Simulation summary

1. Hf4Zr3C3N4 (Cm), P_C defect (site 2 of 3), substituted fraction x = 1/9: r2SCAN meta-GGA ΔE_sub 1.38 eV
2. Ag2GeSeTe2 (Cmc21): DFT (PBEsol) formation energy per atom -0.05 eV per atom
3. GdRu2B2 (Fddd), (010) surface plane, 8.9 Å thin film: HSEsol (remark: doubtful: it includes the strain energy of another functional's geometry) γ_surf 2.37 J/m^2
4. In6AlGaSb8 (Amm2): SevenNet-l3i5+D3(BJ) (machine-learned potential) modulus of rigidity (Hill average) 13.10 GPa, VRH Young's modulus 35.73 GPa, maximum zone-centre vibrational frequency of the computational cell 291.5 1/cm, In3GaSb4–In3AlSb4 mixing energy (I-42m endmembers as reference) -0.202 meV/atom, Poisson's ratio (Hill) 0.363, HV (empirical estimate) 1.979 GPa
5. Cr2Se2ClI (Pmm2), nanosheet, 2 monolayers: HSE06 hybrid DFT largest atomic spin magnetic moment 3.140 μB
6. CaNi4Si2 (I4/mcm): PET-OMat-S (machine-learned potential) compression modulus 144 GPa
7. Pd2ZnIn2 (P4/mbm): PET-OMAD-S (machine-learned potential) (remark: doubtful: it relaxed to a cell whose proportions differ from the given one's by over 8%; without LO-TO splitting) top zone-centre optical mode 211 1/cm
8. cubic perovskite cesium cadmium fluoride, Al_Cd defect, substituted fraction x = 1/7: DFT-LDA calculated maximum gap around the Fermi energy 3.005 eV, calculated energy gap between occupied and unoccupied states 0.000 eV